First-principles data

low-density a-InGaZnO4 (ρ = 5.24 g/cm³), O atom (bonded to 2 Ga and 1 Zn; 2.82 Å from the defect) at an O vacancy (charge +2; the missing O was bonded to 2 Ga and 1 Zn; nearest metals Ga at 2.2 Å, Zn at 2.3 Å, Ga at 2.6 Å, Zn at 3.0 Å and Ga at 3.3 Å) by r2SCAN (remark: such values missed their lab check; a learned potential made the glass; the structure isn't a minimum in HSE06; includes a lasting rearrangement of the glass) → quadrupole coupling C_Q of ¹⁷O 5.57 MHz, field-gradient asymmetry η 0.57